DFT results

NiCoCrO4 [P4122]; r²SCAN+U; effective valence band density of states (300 K) 4.4e+19 per cm³; energy separation to the next valence band of the same spin 0.22 eV; energy separation between the spin-up and spin-down valence-band maxima 1.23 eV
CaScPuO6 [P-31c]; DFT-r2SCAN; effective valence band density of states (300 K) 1e+20 per cm³; energy separation to the next valence band of the same spin 0.13 eV; energy separation between the spin-up and spin-down valence-band maxima 0.12 eV
Gd3In5O12 [Ia-3d]; DFT-r2SCAN; effective valence band density of states (300 K) 2.5e+20 per cm³; energy separation to the next valence band of the same spin 0.00 eV; energy separation between the spin-up and spin-down valence-band maxima 0.11 eV
Mg2CoNpO6 [R3]; r²SCAN+U; effective valence band density of states (300 K) 2.4e+21 per cm³; energy separation to the next valence band of the same spin 0.00 eV; energy separation between the spin-up and spin-down valence-band maxima 0.07 eV
C14H26Cu2N4O10 [P-1]; r²SCAN+rVV10; effective valence band density of states (300 K) 3.2e+20 per cm³; energy separation to the next valence band of the same spin 0.43 eV; energy separation between the spin-up and spin-down valence-band maxima 0.19 eV
Rb2NiCrS4 [Fddd]; r²SCAN+rVV10; effective valence band density of states (300 K) 9.9e+19 per cm³; energy separation to the next valence band of the same spin 0.00 eV; energy separation between the spin-up and spin-down valence-band maxima 0.16 eV
La3NpO4Cl4 [P4mm]; DFT-r2SCAN; effective valence band density of states (300 K) 1.1e+20 per cm³; energy separation to the next valence band of the same spin 0.30 eV
V(PO4)(OH) [P-1]; r²SCAN+U; effective valence band density of states (300 K) 1.5e+20 per cm³; energy separation to the next valence band of the same spin 0.27 eV; energy separation between the spin-up and spin-down valence-band maxima 1.00 eV
FrAm(PO4)2 [C2/m]; DFT-r2SCAN; effective valence band density of states (300 K) 1e+20 per cm³; energy separation to the next valence band of the same spin 0.14 eV; energy separation between the spin-up and spin-down valence-band maxima 0.40 eV
Cs2Li2PuS4 [C2/m]; r²SCAN+rVV10; effective valence band density of states (300 K) 2.1e+20 per cm³; energy separation to the next valence band of the same spin 0.00 eV; energy separation between the spin-up and spin-down valence-band maxima 0.34 eV
NiPdV2O8 [P-3m1]; r²SCAN+U; effective valence band density of states (300 K) 1.1e+20 per cm³; energy separation to the next valence band of the same spin 0.45 eV; energy separation between the spin-up and spin-down valence-band maxima 0.16 eV
Ba2AuF6 [Cmce]; DFT-r2SCAN; effective valence band density of states (300 K) 7.5e+20 per cm³; energy separation to the next valence band of the same spin 0.00 eV; energy separation between the spin-up and spin-down valence-band maxima 1.43 eV